sapphire (aluminum oxide), chlorine–carbon complex (Cl<sub>O</sub>–C<sub>O</sub>), charge 0, spin 1/2, about C1 symmetry, nucleus: Al with 5 O at 1.86 to 2.08 Å and 1 C at 1.90 Å, 1.9 Å from the atom with the most spin; hybrid DFT (HSE06); quadrupole coupling constant C<sub>Q</sub>(²⁷Al): -15.3 MHz; asymmetry parameter η: 0.27; site spin magnetisation (Voronoi-cell integration): 0.018 electrons; spin-up minus spin-down s occupation in the atom's PAW sphere: -0.002 electrons; N<sub>p</sub>↑ − N<sub>p</sub>↓ in the atom's PAW sphere: 0.002 electrons; d-projected spin magnetization within the atom's PAW sphere: 0.006 electrons
aluminum nitride, scandium–hafnium complex (Sc<sub>Al</sub>–Hf<sub>Al</sub>), charge 0, spin 1/2, about C1 symmetry, nucleus: Al with 4 N at 1.84 to 1.91 Å, 3.14 Å from the atom with the most spin; hybrid DFT (HSE06); quadrupole coupling constant C<sub>Q</sub>(²⁷Al): 3.19 MHz; asymmetry parameter η: 0.45; site spin magnetisation (Voronoi-cell integration): 0.005 electrons; spin-up minus spin-down s occupation in the atom's PAW sphere: 0.002 electrons; N<sub>p</sub>↑ − N<sub>p</sub>↓ in the atom's PAW sphere: 0.002 electrons; d-projected spin magnetization within the atom's PAW sphere: 0.001 electrons